Computed values

With DFT-r2SCAN, we obtain for LaAg2O4 [C2/c] (at 600 K) a lattice thermal conductivity along the a axis of 5.2 W m⁻¹ K⁻¹, a lattice thermal conductivity along the b axis of 5.3 W m⁻¹ K⁻¹ and a lattice part of the thermal conductivity along c of 5.1 W m⁻¹ K⁻¹. Calculations on MgCd₂Te₃ [#9] with r2SCAN+rVV10 yield a mean Mg on-site force constant of 81 N/m, a mean Cd on-site force constant of 76 N/m and a mean Te on-site force constant of 102 N/m. Calculations on Al₃O₃(PO₄) [#160] with DFT-r2SCAN yield a specific heat c_v at 298 K of 0.756 J/(g K). Calculations on electrons in the conduction band of chalcopyrite ZnSiAs₂ with r2SCAN + SOC yield a Seebeck coefficient at 300 K and a carrier concentration of 1e+18 cm⁻³ of -488 uV/K, a Seebeck coefficient at 300 K and a carrier concentration of 1e+19 cm⁻³ of -297 uV/K, a Seebeck coefficient at 300 K and a carrier concentration of 1e+20 cm⁻³ of -132 uV/K and a Seebeck coefficient at 300 K and a carrier concentration of 1e+21 cm⁻³ of -51 uV/K.